First-principles data

Formula, Space group, Functional, Remark, Excess enthalpy over a mechanical mixture of P-3m1 Mg2Pd3Sb and P-3m1 Mg2Pd3As [meV atom⁻¹]
Mg4Pd6SbAs, "C2/m, No. 12", DFT (LDA), doubtful: it includes the strain energy of another functional's geometry, 0.608